First-principles data

compound & system & theory & remark & ΔE_rxn (electronic) [eV] & free energy change of the reaction at 200 °C, 1 bar of each gas [eV] & free energy change of the reaction at 300 °C, 1 bar of each gas [eV] & free energy change of the reaction at 400 °C, 1 bar of each gas [eV] \\
\hline
the reaction Mo(CO)6(g) + 2 SiH2I2(g) → MoSi2(s) + 6 CO(g) + 4 HI(g) & - & rev-vdW-DF2 & this method missed its lab check, putting depositions too far uphill & 5.94 & 0.99 & 0.07 & -0.85 \\
the reaction 1/2 [RuF5]2(g) + 5/8 Si2H6(g) → Ru(s) + 5/4 SiF4(g) + 15/8 H2(g) & - & RPBE//rev-vdW-DF2 & this method missed its lab check, putting depositions too far uphill & -9.40 & -10.49 & -10.70 & -10.91 \\
reaction Ni(CH2CHCH2)Cp(g) + 2 SiH3Cl(g) → NiSi(s) + 8/5 CpH(g) + SiCl2(g) + 16/5 H2(g) & - & RPBE//rev-vdW-DF2 & this method missed its lab check, putting depositions too far uphill & 0.12 & -1.68 & -2.01 & -2.34 \\
reaction Rh(acac)(CO)2(g) + 19/2 O3(g) → Rh(s) + 3 CO2(g) + 4 CO(g) + 19/2 O2(g) + 7/2 H2O(g) & acac: acetylacetonate & rev-vdW-DF2 & this method missed its lab check, putting depositions too far uphill & -28.28 & -35.04 & -36.42 & -37.78 \\
reaction Ir(EtCp)(cod)(g) + 30 H2O(g) → Ir(s) + 15 CO2(g) + 81/2 H2(g) & cod: 1,5-cyclooctadiene & optB88-vdW//rev-vdW-DF2 & this method missed its lab check, putting depositions too far uphill & 12.70 & -7.29 & -9.95 & -12.73 \\
reaction MoOCl4(g) + CO(g) → Mo(s) + CO2(g) + 2 Cl2(g) & - & rev-vdW-DF2 & this method missed its lab check, putting depositions too far uphill & 3.47 & 2.99 & 2.89 & 2.79 \\
reaction Co(EtCp)2(g) → Co(s) + 19/2 C(s) + 9/2 CH4(g) & - & optB88-vdW//rev-vdW-DF2 & this method missed its lab check, putting depositions too far uphill & -5.34 & -7.47 & -7.86 & -8.23 \\
reaction 3 Mo(C6H6)2(g) + SiH4(g) → Mo3Si(s) + 6 C6H6(g) + 2 H2(g) & - & rev-vdW-DF2 & this method missed its lab check, putting depositions too far uphill & -5.93 & -8.75 & -9.32 & -9.90 \\